DFT results

Zr3HfZn4 [P4/mmm]; PBEsol; formation energy from the elements -0.28 eV per atom
Mo1 Sb4 V1 [Cm, monoclinic]; OFR2; formation energy from the elements -0.07 eV per atom